Computed values

With SOGGA, we obtain for a Cd-on-Al substitution in AlCaGa₃ (I4mm) (1 in 9) (remark: doubtful: it includes the strain energy of another functional's geometry) a substitution energy of 0.06 eV.

Calculations on a neutral Li interstitial in RbScCr2O8 (C2/m) (36-atom cell) with SCAN+rVV10 yield a net magnetic moment of the simulation cell (spin only) of 1 μB and a largest atomic spin magnetic moment of 0.913 μB.

With PET-OMat-S (machine-learned potential), we obtain for a La-on-Ba substitution in BaMgO₇Te₂ (Ama2) (1 in 4) a substitution energy of -1.29 eV.

Calculations on the (001) surface plane of Al₅Pd₆ (Immm) (19.3 Å film) with HISS yield a density of electronic states g(E) within roughly 0.2 eV on either side of the Fermi level of 0.300 states/eV per atom.

Calculations on Cu₄Ge₄Sc₃ (Immm) with DFT-LDA yield a density of electronic states g(E) within roughly 0.4 eV on either side of the Fermi level of 0.272 states/eV per atom.

Calculations on the (010) surface plane of orthorhombic N₂SnZn (Pna2₁) (10.1 Å film) with DFT (PBEsol) yield an EA of 5.07 eV.

With PET-OMat-S (machine-learned potential), we obtain for MnSn (P6/mmm) an average volume per atom of 18.5 Å³/atom.

With MACE-MPA-0+D3(BJ) (machine-learned potential), we obtain for IrLu₅O₁₂Sc (P1) a bulk modulus K of 159 GPa.

With DFT (PBEsol), we obtain for Ag₂NaSe₂Tl (P3̄m1) a G_Hill of 14.97 GPa, a Hill Young's modulus EH of 39.65 GPa, an elastic tensor component C11 of 91.04 GPa, an elastic tensor component C12 of 57.00 GPa, an elastic tensor component C13 of 23.34 GPa and an elastic tensor component C33 of 29.26 GPa.

Calculations on the (010) surface plane of Ag₂O₆TeZn₂ (C2/m) (4.6 Å film) with HSE06 hybrid DFT yield an EA of 3.47 eV.

With SevenNet-l3i5 (machine-learned potential), we obtain for GdNi4As2 (P42/mnm) a heat of formation of -0.65 eV per atom.

With HSE06 hybrid DFT, we obtain for the (110) surface of SrCaGe (F-43m) (7.8 Å film) a calculated minimum direct band gap of 0.362 eV.

With r2SCAN meta-GGA, we obtain for Co₃Cu₆Ti₂Zr (Fmmm) an average volume per atom of 12.4 Å³/atom.

Calculations on AlMoO₄ (Cmmm) with CHGNet 0.3.0 (machine-learned potential) (remark: doubtful: it relaxed to a cell whose proportions differ from the given one's by over 8%) yield an average volume per atom of 10.4 Å³/atom.

With r²SCAN+D3(BJ)-ATM, we obtain for LiNbO3-type ZnTiO3 (R3c) a calculated largest gap near EF of 3.278 eV and a calculated energy of the lowest unoccupied state relative to the highest occupied state of 3.278 eV. In the lab, ZnTiO3 (R-3) shows a band gap of 3.06 eV.

With HSE12s, we obtain for a slab model of the (101̄0) surface of Nb₃Pt₂Ti₄ (about 8 Å thick (on the ordered crystal's own axes), with Ni for the outermost Pt) (remark: doubtful) an E_vac − EF of 3.75 eV.